Simulation summary

luzonite AlAs4Ga3 (P-43m, no. 215), aluminum-site platinum (Pt_Al), ordered alloy by G0W0 from r²SCAN + r²SCAN relaxation energies (remark: spin-orbit coupling matters here, and is left out; less sure for a partly filled d or f shell; a charge may not be stable; a doubtful quasiparticle; not converged with the cell's size; not checked against measurements) → E(+/2+) - E_VBM 0.17 eV
the reaction Rh(Me-amd)(CO)2* + H* → Rh(CO)2* + HMe-amd* on Rh(111) precovered with 10.2 H per nm², 1.57 nm² cell, HMe-amd: N,N'-dimethylacetamidine, Me-amd: N,N'-dimethylacetamidinate by RPBE//rev-vdW-DF2 (remark: a ligand is bound by another atom than usual; the barrier may be far too high, as the path may not begin at the reactant's lowest pose; DFT didn't follow the whole path) → activation barrier from reactants adsorbed at infinite separation 0.76 eV
cubic BN (F-43m) containing 2.7×10²¹ cm⁻³ substitutional S on N sites (3.12% site fraction), periodic dopants in charge state q = 0, undoped lattice parameters from r2SCAN, w/o SOC by LAK on r²SCAN geometries (remark: the same calculation in HSE06 missed its lab check) → Fermi level relative to the valence band maximum 5.900 eV, electron optical effective mass 0.476 m_0, ħω_p 2.78 eV
cubic indium oxide, defect pair of indium-site magnesium and oxygen-site nitrogen (Mg_In–N_O), ground-state configuration in each charge state by HSE (remark: the pair may not be bound; the supercell may bias an open shell's anisotropy; not checked against measurements) → lowest (most negative or least positive) strain derivative of the formation energy among defect orientations, (001) biaxial tension, charge state -1, Fermi level at the valence band maximum -3 meV/%, maximum dE_f/dε over defect orientations for biaxial tensile strain in the (001) plane, q = -1, EF at the VBM 15 meV/%, strain derivative of the defect formation energy for uniaxial stress along [110] (tensile strain positive), charge state -1, EF at the VBM, minimum over defect orientations -6 meV/%, max ∂E_form/∂ε for [110] uniaxial stress, tension positive, maximum taken over orientations, charge state q = -1, εF = VBM 8 meV/%
α-cristobalite SiO2(101) with 4.9 single silanols per nm², etch step (*CH2)SiF(CH3)2 + HF(g) + H2O(g) → *CH3 + H2O(g) + SiF2(CH3)2(g) (HF breaking the last Si-C back bond, with H2O as the proton's relay), 1.63 nm² cell by r²SCAN+rVV10 → computed E_gap (thin slab, incl. surface states, before reaction) 6.52 eV, computed Eg of the thin slab at the TS, surface states included 5.74 eV, computed band gap Eg of the thin slab after reaction (surface states included, any gas-phase product removed) 6.58 eV
surface dissociation step CH2CCH2* + * → CH2CCH* + H* on Hf/N-terminated HfN(100) by optB88-vdW//rev-vdW-DF2 (remark: not checked against measurements) → ΔrE for separately adsorbed species 0.13 eV
silicon (amorphous, hydrogenated, 10 at.% H, cell formula H12Si108), reaction Si-Si + CH3OH → Si-OCH3 + H-Si of one molecule with one Si-Si bond, for a typical Si–Si bond of 2.36 Å, with 4 Si neighbors on the attacked atom and 4 on the leaving atom, whose other bonds make angles of 88°, 102° and 111° with this bond by transition-state theory on r²SCAN+rVV10 (remark: not checked against measurements; a learned potential made the glass; the highest of 3 saddles; no tunnelling or back reaction) → log10 of the pre-exponential factor in s⁻¹ at 25 °C, including the zero-point contribution 14.5, log10 of the rate constant in s⁻¹ from the pre-reaction complex at 400 °C -9.5, log10 of the pre-exponential factor in s⁻¹ at 400 °C, including the zero-point contribution 13.1, log10 of the rate constant in s⁻¹ from the pre-reaction complex at 900 °C -0.3, log10 of the pre-exponential factor in s⁻¹ at 900 °C, including the zero-point contribution 12.6
defect complex of an oxygen vacancy and an added hydrogen atom near the a-ZrO2/a-Al2O3 heterointerface, within non-crystalline ZrO2, 1.8 Å from interface no. 1 by HSE (remark: one site in one model) → net magnetic moment (spin only) in charge state +1 0.00 μB, minimum bond length at the H atom (H–Zr bond), charge state +1 1.992 Å, IAO partial charge on H (charge state +1) -0.32 e